DFT results

At the r2SCAN level, a 2D form of CrGaSe3 (space group P21/m, monoclinic) (2-layer) (remark: doubtful) shows a mean electron mass of 1.16 m_e.
According to rVV10, a sheet of WSSe (space group Pnma) (3 layers) (remark: doubtful) has a mean electron mass of 0.60 m_e.
At the PBEsol level, hafnia (HfO2) (space group Pbcn, orthorhombic) shows a mean electron mass of 0.95 m_e.
At the GAM level, Ba2SrAl2As4 (space group C2/m, monoclinic) shows a mean electron mass of 0.31 m_e.
According to r2SCAN+D3(BJ)+SOC, Rb2SnZn2Te4 (space group C2/m, monoclinic) (remark: doubtful) has a mean electron mass of 0.37 m_e.
According to r2SCAN+D3(BJ)-ATM, KCuS (space group Pnma, orthorhombic) has a mean electron mass of 0.51 m_e.
According to r2SCAN, Ba2N6BrCl (space group Pm, monoclinic) has a mean electron mass of 0.99 m_e.
According to r2SCAN+rVV10, Sr2Te3Se3 (space group Cm, monoclinic) has a mean electron mass of 0.55 m_e.
According to r2SCAN, Sb2Te2SeS (space group P-1) (remark: doubtful: this method may have relaxed the cell to another structure than the given one) has a mean electron mass of 0.31 m_e.
At the v2-sregTM level, SbAt3 (space group R-3) shows a mean electron mass of 0.33 m_e.
At the MS1 level, a 2D form of WMoSSe3 (space group P2/m, monoclinic) (2-layer) (remark: doubtful) shows a mean electron mass of 0.52 m_e.
According to LDA, antimony sulfide (Sb2S3) (space group P-1, triclinic) has a mean electron mass of 0.55 m_e.
According to r2SCAN, Cd5S3Te2 (space group Imm2, orthorhombic) has a mean electron mass of 0.11 m_e.
According to PBEsol, Ag2AuGaF6 (space group C2/m, monoclinic) has a mean electron mass of 1.06 m_e.
According to r2SCAN, Cs4SnPb3Br12 (space group I4/m) has a mean electron mass of 0.23 m_e.
According to mBEEF, CaHfV2O8 (space group I-4m2, tetragonal) has a mean electron mass of 1.01 m_e.
At the HSE06+D3(BJ) level, ZrTeHI (space group R3m, rhombohedral) shows a mean electron mass of 0.63 m_e.
At the WC level, Cu2Zn3HgB2Se8 (space group C2, monoclinic) shows a mean electron mass of 0.08 m_e.
According to HSE06+D3(BJ), a sheet of W2Mo3Se10 (space group Cm) (2 layers) has a mean electron mass of 0.42 m_e.
At the HSE06 level, K2CdGeSeS3 (space group Cm, monoclinic) (remark: doubtful) shows a mean electron mass of 0.29 m_e.
At the PBEsol level, LaGaTeS (space group Pm, monoclinic) shows a mean electron mass of 0.80 m_e.
According to r2SCAN, Mg2GeSiN4 (space group Pmn21, orthorhombic) has a mean electron mass of 0.30 m_e.
At the HSE06+D3 level, a 2D form of GaS2 (space group P-1, triclinic) (2-layer) shows a mean electron mass of 0.35 m_e.
According to mBEEF, Al2BP2As (space group I-4m2, tetragonal) has a mean electron mass of 0.37 m_e.